crystal  symmetry  case  theory  remark  result
amorphous HfO2 with 6.7 OH per nm²  -  C atom (in C5H9O2; bonded to 2 O and C) of reacted tBuCOOH (split into C5H9O2 (on Hf) and H (on O)), coverage 0.84 per nm²  r2SCAN ΔSCF on r2SCAN+rVV10 geometries  not checked against measurements; one small patch, and a learned potential made the glass; other products may be lower; less sure, as electrons probably drifted into a level that the hole pulls down  core-level C 1s binding-energy shift (relative to C bonded to 2 O and C in gaseous tBuCOOH) -1.79 eV; final-state (screening) part of the C 1s shift (relative to C bonded to 2 O and C in gaseous tBuCOOH) -1.63 eV
O(2×1)/Mo(110) with threefold-hollow adsorption at θ_O = 0.5  -  C atom (in C4H10AlO; bonded to 3 H and Al) of reacted AlMe2(OiPr) (split into C4H10AlO (on Mo and O) and CH3 (on Mo)), θ = 0.89 nm⁻²  RPBE ΔSCF on r2SCAN+rVV10 geometries  not checked against measurements; other products may be lower; the hole is probably overscreened in this small cell  C 1s XPS chemical shift from C bound to 3 H and one Al in gas-phase (CH3)2AlOCH(CH3)2, with the work function of the surface before adsorption added -0.19 eV
adsorbate-free Cu (111) facet  -  C atom (bonded to H and 2 N; C-N 1.33 to 1.35 Å) of intact adsorbed 1,2,4-triazole, θ = 1.14 nm⁻²  r2SCAN ΔSCF on r2SCAN+rVV10 geometries  not checked against measurements  core-level C 1s binding-energy shift (relative to C bonded to H and 2 N in gaseous triazole, 1.32 and 1.36 Å from its heavy neighbours, after adding the adsorbate-free surface's work function) -1.16 eV; initial-state part of the C 1s shift (relative to C bonded to H and 2 N in gaseous triazole, 1.32 and 1.36 Å from its heavy neighbours, after adding the adsorbate-free surface's work function) 1.57 eV; final-state (screening) part of the C 1s shift (relative to C bonded to H and 2 N in gaseous triazole, 1.32 and 1.36 Å from its heavy neighbours, after adding the adsorbate-free surface's work function) -2.73 eV
amorphous SiO₂ with a surface Si-CH₃ density of 4.1 nm⁻²  -  C atom (in a molecule with no bond to the surface; bonded to 2 H and 2 C) of intact adsorbed (3-aminopropyl)triethoxysilane, θ = 0.69 nm⁻²  r2SCAN ΔSCF on r2SCAN+rVV10 geometries  not checked against measurements; one small patch, and a learned potential made the glass  core-level C 1s binding-energy shift (relative to C bonded to 2 H and 2 C in gaseous APTES) -0.95 eV; initial-state part of the C 1s shift (relative to C bonded to 2 H and 2 C in gaseous APTES) -0.11 eV; final-state (screening) part of the C 1s shift (relative to C bonded to 2 H and 2 C in gaseous APTES) -0.84 eV
bare Ru(0001)  -  C atom (in C3H7Cl2Si; bonded to 2 H, C and Si) of reacted Si(nPr)Cl3 (split into C3H7Cl2Si (on Ru) and Cl (on Ru)), coverage 0.99 per nm²  RPBE ΔSCF on r2SCAN+rVV10 geometries  not checked against measurements; other products may be lower  core-level C 1s binding-energy shift (relative to C bonded to 2 H, C and Si in gaseous Si(nPr)Cl3, after adding the adsorbate-free surface's work function) -1.66 eV
a-Al₂O₃ (7.2 OH/nm²)  -  C atom (bonded to 3 H and Si; one of 3 alike) of intact adsorbed SiMe3(OMe), θ = 0.90 nm⁻²  HSE06 ΔSCF on r2SCAN+rVV10 geometries  not checked against measurements; one small patch, and a learned potential made the glass; the surface is metastable, as it has a lower form  core-level C 1s binding-energy shift (relative to C bonded to 3 H and Si in gaseous SiMe3(OMe)) 0.05 eV
adsorbate-free Ge(100) with buckled Ge-Ge dimers in a p(2×2) arrangement  -  C atom (in CH3; bonded to 3 H, and to Ge of the surface) of reacted AlMe2Cl (split into CH3AlCl (on Ge) and CH3 (on Ge)), θ = 0.78 nm⁻²  r2SCAN ΔSCF on r2SCAN+rVV10 geometries  not checked against measurements; other products may be lower  C 1s core-electron binding energy shift (ΔCEBE) relative to C attached to 3 H and Al in an isolated (CH3)2AlCl molecule -1.48 eV; initial-state part of the C 1s shift (relative to C bonded to 3 H and Al in gaseous AlMe2Cl) 0.75 eV; final-state (screening) part of the C 1s shift (relative to C bonded to 3 H and Al in gaseous AlMe2Cl) -2.23 eV
bare W(110)  -  C atom (in C8H13Pt; bonded to 3 H and Pt, and to W of the surface) of reacted Pt(MeCp)Me3 (split into C8H13Pt (on W) and CH3 (on W)), coverage 0.88 per nm²  r2SCAN ΔSCF on r2SCAN+rVV10 geometries  not checked against measurements; other products may be lower  C 1s core-level shift (CLS) referenced to C bonded to 3 H and Pt in a free MeCpPtMe3 molecule, with the adsorbate-free substrate's work function added -0.48 eV; initial-state part of the C 1s shift (relative to C bonded to 3 H and Pt in gaseous Pt(MeCp)Me3, after adding the adsorbate-free surface's work function) 2.27 eV; final-state (screening) part of the C 1s shift (relative to C bonded to 3 H and Pt in gaseous Pt(MeCp)Me3, after adding the adsorbate-free surface's work function) -2.75 eV
(111) face of silicon whose topmost atoms each carry a single hydrogen atom  -  C atom (in C5H9O2; bonded to H, O and 2 C) of reacted acetylacetone (enol) (turned into C5H9O2 (with H from the slab, on Si)), θ = 0.87 nm⁻²  HSE06 ΔSCF on r2SCAN+rVV10 geometries  not checked against measurements; other products may be lower  ΔBE(C 1s) vs. C bound to O and 2 C in Hacac(g), with bonds of 1.25, 1.43 and 1.50 Å to heavy atoms -1.96 eV
clean C54-TiSi₂(001)  -  C atom (bonded to 2 O and C, and to Si of the surface) of intact adsorbed CF3COOH, θ = 0.64 nm⁻²  PBEsol ΔSCF on r2SCAN+rVV10 geometries  not checked against measurements; the thin slab distorts; the surface is metastable, as it has a lower form  C 1s XPS chemical shift vs. C bonded to 2 O and C in CF₃COOH vapor with the adsorbate-free substrate's work function added -4.69 eV
amorphous InGaZnO4 with 6.9 OH per nm²  -  C atom (bonded to H, 2 C and Mg; C-C 1.42 Å, C-Mg 2.34 Å; one of 5 alike) of intact adsorbed MgCp2, coverage 0.86 per nm²  r2SCAN ΔSCF on r2SCAN+rVV10 geometries  not checked against measurements; one small patch, and a learned potential made the glass; the surface is metastable, as it has a lower form; partly dissociated, with a bond stretched by over 18%; a bond of the surface opens  chemical shift of the C 1s binding energy against C with H, 2 C and Mg neighbours in magnesocene vapour -1.43 eV; initial-state part of the C 1s shift (relative to C bonded to H, 2 C and Mg in gaseous MgCp2) -0.52 eV; final-state (screening) part of the C 1s shift (relative to C bonded to H, 2 C and Mg in gaseous MgCp2) -0.91 eV
CoSi₂(111) (bare, Si-Co-Si termination)  -  C atom (bonded to H and 2 C; one of 2 alike) of intact adsorbed thiophene, θ = 0.91 nm⁻²  RPBE ΔSCF on r2SCAN+rVV10 geometries  not checked against measurements  core-level C 1s binding-energy shift (relative to C bonded to H and 2 C in gaseous thiophene, after adding the adsorbate-free surface's work function) -1.07 eV
bare m-ZrO₂(1̄11) surface  -  C atom (in C6H18HfN3; bonded to 3 H and N; one of 6 alike) of the adsorbed product of the step Hf(NMe2)4 → Hf(NMe2)3* + NMe2*, θ = 0.75 nm⁻²  PBEsol ΔSCF on r2SCAN+rVV10 geometries  not checked against measurements; the product may have lower forms  C 1s binding energy shift relative to C bonded to 3 H and one N in gas-phase TDMAH -0.17 eV
H-terminated Si₀.₅Ge₀.₅(100)-(2×1) (one H per dimer atom)  -  C atom (in C3H7O; bonded to H, O and 2 C) of reacted acetone (turned into C3H7O (with H from the slab, on Si)), θ = 0.82 nm⁻²  r2SCAN ΔSCF on r2SCAN+rVV10 geometries  not checked against measurements; one random arrangement of the alloy; other products may be lower  core-level C 1s binding-energy shift (relative to C bonded to O and 2 C in gaseous acetone) -2.78 eV; initial-state part of the C 1s shift (relative to C bonded to O and 2 C in gaseous acetone) -0.56 eV; final-state (screening) part of the C 1s shift (relative to C bonded to O and 2 C in gaseous acetone) -2.22 eV
AlN(0001), with NH2 on three in four of the top Al atoms and NH3 on the rest  -  C atom (in C2H3O2, which has no bond to the surface; bonded to 2 O and C) of reacted acetic acid (split into C2H3O2 (with no bond to the surface) and H (on N)), coverage 1.00 per nm²  HSE06 ΔSCF on r2SCAN+rVV10 geometries  not checked against measurements; the slab has an unscreened polarization field; other products may be lower  C 1s binding energy shift relative to C bonded to 2 O and C in gas-phase AcOH -3.65 eV
adsorbate-free β-Si₃N₄(0001)  -  C atom (bonded to 3 H and Al, and to Si of the surface) of intact adsorbed AlMe2Cl, θ = 0.67 nm⁻²  PBEsol ΔSCF on r2SCAN+rVV10 geometries  not checked against measurements; the surface is metastable, as it has a lower form; at best metastable, as a reacted form is lower  C 1s core-electron binding energy shift (ΔCEBE) relative to C attached to 3 H and Al in an isolated (CH3)2AlCl molecule 1.16 eV
C  Fd3̄m, no. 227  (O_C–Sn_C) defect complex, charge -2, atom: C with 3 C at 1.46 to 1.53 Å and 1 Sn at 2.27 Å, 2.0 Å from the defect  HSE06 ΔSCF on r2SCAN geometries  such values missed their lab check  C 1s XPS chemical shift relative to the defect-free host -4.82 eV
NiAl(110) (clean surface)  -  C atom (bonded to 2 H, O and C) of intact adsorbed EtOH, θ = 1.08 nm⁻²  r2SCAN ΔSCF on r2SCAN+rVV10 geometries  not checked against measurements; the hole is probably overscreened in this small cell  core-level C 1s binding-energy shift (relative to C bonded to 2 H, O and C in gaseous EtOH, after adding the adsorbate-free surface's work function) -0.49 eV; final-state (screening) part of the C 1s shift (relative to C bonded to 2 H, O and C in gaseous EtOH, after adding the adsorbate-free surface's work function) -2.31 eV
adsorbate-free Co (0001) facet  -  C atom (in C2H5S; bonded to 3 H and C) of the adsorbed product of the step EtSH → SEt* + H* (EtSH dissociates at a bond to H), θ = 1.19 nm⁻²  RPBE ΔSCF on r2SCAN+rVV10 geometries  not checked against measurements; the product may have lower forms; the hole is probably overscreened in this small cell  core-level C 1s binding-energy shift (relative to C bonded to 3 H and C in gaseous EtSH, after adding the adsorbate-free surface's work function) -1.22 eV
bare Rh(111)  -  C atom (in C4H4S; bonded to H and 2 C, and to Rh of the surface; one of 2 alike) of reacted thiophene (rearranged), coverage 1.01 per nm²  RPBE ΔSCF on r2SCAN+rVV10 geometries  not checked against measurements; other products may be lower  core-level C 1s binding-energy shift (relative to C bonded to H and 2 C in gaseous thiophene, after adding the adsorbate-free surface's work function) -1.25 eV
clean NiSi(010) surface (indexed in Pnma with b as the shortest axis)  -  C atom (bonded to 3 H and C) of intact adsorbed EtOH, θ = 0.89 nm⁻²  RPBE ΔSCF on r2SCAN+rVV10 geometries  not checked against measurements; the thin slab distorts; the surface is metastable, as it has a lower form; the hole is probably overscreened in this small cell  core-level C 1s binding-energy shift (relative to C bonded to 3 H and C in gaseous EtOH, after adding the adsorbate-free surface's work function) -0.52 eV
4H-SiC substrate with its polar faces covered by nitrided SiO₂  -  C atom (bonded to 1 O at 1.44 Å and 3 Si at 1.92 to 1.95 Å; 0.7 Å into the 4H-SiC from the interface at the C face (000-1) of 4H-SiC) in a stack  HSE06 ΔSCF  atoms' shifts narrowly missed their lab check; one small model of the interface  C 1s chemical shift from the average binding energy in the bulk-like region of the 4H-SiC 2.31 eV
adsorbate-free Ir (111) facet  -  C atom (bonded to 2 H and 2 C; one of 2 alike) of intact adsorbed Ru(EtCp)2, θ = 0.98 nm⁻²  r2SCAN ΔSCF on r2SCAN+rVV10 geometries  not checked against measurements; partly dissociated, with a bond stretched by over 18%; at best metastable, as a reacted form is lower; the hole is probably overscreened in this small cell; a charge-transfer final state, so the main line may lie higher  core-level C 1s binding-energy shift (relative to C bonded to 2 H and 2 C in gaseous Ru(EtCp)2, after adding the adsorbate-free surface's work function) 0.85 eV; final-state (screening) part of the C 1s shift (relative to C bonded to 2 H and 2 C in gaseous Ru(EtCp)2, after adding the adsorbate-free surface's work function) -1.16 eV